Computed values

PET-MAD-S 1.6 (machine-learned potential) run on Ca₂AgCu₄As₃ (space group P4̄m2), neutral As vacancy (VAs) (4-fold site), 30 atoms per supercell, pure elements as reference finished: E_f = 2.32 eV
r2SCAN+D3(BJ) run on Rh₃Pt (space group I4/mmm), neutral Rh vacancy (VRh) (site 1 of 2), Pt-rich limit, 32-atom supercell finished: E_f = 1.86 eV
DFT-r2SCAN run on Sn₆GeO₈ (space group P6₃mc), neutral O vacancy (VO) (site 4 of 4), 30 atoms per supercell, pure elements as reference finished: E_f = 3.68 eV
DFT-r2SCAN run on TiPtSi (space group Pnma), neutral Li interstitial (Liᵢ), 24 atoms per supercell, pure elements as reference finished: E_f = 3.19 eV
BEEF-vdW run on AgHg₂GaSe₄ (space group I4̄2m), neutral Hg vacancy (VHg), 32 atoms per supercell, pure elements as reference (remark: doubtful: it includes the strain energy of another functional's geometry) finished: E_f = 0.91 eV
HSE06+D3(BJ) run on TiSn₃S₄Se₄ (space group Pm), neutral S interstitial (Sᵢ), 24 atoms per supercell, pure elements as reference (remark: doubtful: it includes the strain energy of another functional's geometry) finished: E_f = 0.28 eV
DFT-r2SCAN run on Rb4KI5 (space group Immm), neutral K-on-Rb antisite (site 2 of 2), 30-atom cell, from the pure elements finished: E_f = 0.06 eV
DFT-HSE06 run on Ni₄AgIn (space group F4̄3m), neutral In vacancy (VIn), 24 atoms per supercell, pure elements as reference (remark: not the ground state; doubtful: it includes the strain energy of another functional's geometry) finished: E_f = 2.91 eV
DFT-r2SCAN run on Pb₃TeO₄I₂ (space group C2), neutral I-on-Pb antisite (IPb) (site 2 of 3), 30 atoms per supercell, pure elements as reference finished: E_f = 3.94 eV
DFT-r2SCAN run on SrLa₂P₂N₆ (space group P1̄), neutral La vacancy (VLa), 33 atoms per supercell, pure elements as reference finished: E_f = 7.24 eV
DFT-HSE06 run on Mg₂TeO₅ (space group C2/c), neutral Mg-on-Te antisite (MgTe), 48 atoms per supercell, pure elements as reference finished: E_f = 3.55 eV
N12 run on Pd5AuIn4 (space group P4/mmm), neutral Au vacancy, 40-atom cell, from the pure elements (remark: doubtful: it includes the strain energy of another functional's geometry) finished: E_f = 1.32 eV
DFT-r2SCAN run on Au₈In₃ (space group C2/m), neutral Ne interstitial (Neᵢ), In-rich limit, 33-atom supercell finished: E_f = 3.22 eV
DFT (LDA) run on Sr₂Ni₄SnSb₃ (space group P4̄m2), neutral Sb vacancy (VSb) (4-fold site), 30 atoms per supercell, pure elements as reference (remark: doubtful: it includes the strain energy of another functional's geometry) finished: E_f = 2.52 eV
DFT-r2SCAN run on BaTlO₆I (space group P312), neutral Cu interstitial (Cuᵢ), 27 atoms per supercell, pure elements as reference (remark: doubtful: a label or description may not fit the structure that was computed) finished: E_f = 0.48 eV
GAM run on MgAs2O6 (space group P-31m), neutral As interstitial, 27-atom cell, from the pure elements (remark: doubtful: it includes the strain energy of another functional's geometry) finished: E_f = 6.86 eV
DFT-PBEsol run on Ba2BiNbO6 (space group I4/m), neutral Nb vacancy, 40-atom cell, from the pure elements finished: E_f = 10.72 eV
SOGGA run on LiZrNiIn (space group F-43m), neutral Zr vacancy, 32-atom cell, from the pure elements finished: E_f = 2.16 eV
MACE-MPA-0 (machine-learned potential) run on In₅As₃Sb₂ (space group C2/m), neutral Sb vacancy (VSb), 30 atoms per supercell, pure elements as reference finished: E_f = 0.03 eV
rVV10 run on Hf₂VSnS₈ (space group P2/m), neutral S vacancy (Vac_S) (next to 1 Hf and 2 V), 36 atoms per supercell, pure elements as reference finished: E_f = 1.15 eV
DFT-HSE06 run on SrMg₂Sn₂ (space group P4/nmm), neutral Mg vacancy (VMg) (4-fold site), 30 atoms per supercell, pure elements as reference (remark: doubtful: it includes the strain energy of another functional's geometry) finished: E_f = 1.79 eV
MS2 run on Si7Ge2Sn5 (space group Cm), neutral Si vacancy (site 1 of 7), 42-atom cell, from the pure elements (remark: doubtful: it includes the strain energy of another functional's geometry) finished: E_f = 1.53 eV
AM05 run on PdAu₆Sn (space group P6̄m2), neutral Pd-on-Au antisite (PdAu) (site 2 of 2), 24 atoms per supercell, pure elements as reference (remark: doubtful: it includes the strain energy of another functional's geometry) finished: E_f = -0.25 eV
PET-OMAD-S (machine-learned potential) run on Ba₂PdAg₃Sb₄ (space group P4̄m2), neutral Ba vacancy (VBa), 30 atoms per supercell, pure elements as reference finished: E_f = 3.61 eV